First-principles data

## CaPb2Ti3O9 (space group Cmmm), at 4.5 GPa
PBEsol results
hole mass (harmonic mean over directions): 0.598 m_e

## RbTaO₃ (space group Pm3̄m, cubic), in the unit cell of KTaO₃
rev-vdW-DF2 results
remark: doubtful
hole mass (harmonic mean over directions): 1.339 m_e

## ZrTeSe₄ (space group C2/m, monoclinic), under biaxial strain of +3% in the (100) plane
rev-vdW-DF2 results
remark: doubtful: the gap is so narrow that the bands may be inverted
hole mass (harmonic mean over directions): 0.465 m_e

## Pb3MoO6 (space group C2/m), -3% biaxial strain in the (001) plane
MS2 results
hole mass (harmonic mean over directions): 0.556 m_e
median energy of the optical transitions: 4.077 eV
energy relative to the unstrained cell: 11.23 meV/atom
mean in-plane stress, positive in tension: -4.046 GPa

## PbI₂ (space group Pnma, orthorhombic)
MGGAC results
hole mass (harmonic mean over directions): 1.283 m_e

## Cu3AgAl4O8 (space group R-3m)
AM05 results
remark: doubtful
hole mass (harmonic mean over directions): 1.064 m_e

## C₃H₅NTe₂ (space group P1̄, triclinic), pressurized to 4 GPa
rVV10 results
remark: doubtful
hole mass (harmonic mean over directions): 1.027 m_e

## ScPS4 (space group P-1), -0.75% biaxial strain in the (001) plane
LDA results
hole mass (harmonic mean over directions): 1.203 m_e

## H₃PO₄ (space group Cm, monoclinic)
rev-vdW-DF2 results
remark: doubtful
hole mass (harmonic mean over directions): 2.800 m_e

## Cd4SnSiO8 (space group P2/m), at 1.5 GPa
LAK results
hole mass (harmonic mean over directions): 5.798 m_e

## C₆N₄ (space group P2₁/c, monoclinic), under biaxial strain of +1.6% in the (010) plane
MVS results
remark: doubtful
hole mass (harmonic mean over directions): 2.293 m_e

## CS₂ (space group Cmce, orthorhombic), pressurized to 2 GPa
PBEsol+D3 results
remark: doubtful
hole mass (harmonic mean over directions): 0.955 m_e

## RbSrCl₃ (space group R3̄, rhombohedral)
r2SCAN results
remark: doubtful
hole mass (harmonic mean over directions): 2.220 m_e

## In2Si2O7 (space group C2/m), -1.5% biaxial strain in the (010) plane
AK13 results
remark: doubtful
hole mass (harmonic mean over directions): 3.026 m_e

## K₂Li₂HfS₄ (space group C2/m, monoclinic), applied [010]–[001] shear of +3.38%
r2SCAN+rVV10+SOC results
remark: doubtful
hole mass (harmonic mean over directions): 0.758 m_e

## kyanite (Al₂SiO₅), uniaxial [010] strain of +3%, laterally clamped
PBEsol results
hole mass (harmonic mean over directions): 2.883 m_e
uniaxial stress, positive in tension: 9.885 GPa